Computed values

We ran PBEsol on HSE06 geometries on Ca on Hf's site next to Zr on Hf's site in monoclinic HfO2 in P21/c (charge -1, spin 1/2, about C1 symmetry, nucleus: Ca with 7 O at 2.20 to 2.39 Å, part of the defect, 2.36 Å from the atom with the most spin) (remark: this charge is never the stable one; the isotropic part lacks core polarization) and found that its isotropic hyperfine coupling constant a_iso of ⁴³Ca is -6.22 MHz and its anisotropic ⁴³Ca hyperfine constant b (A∥ = a + 2b) is -2.42 MHz.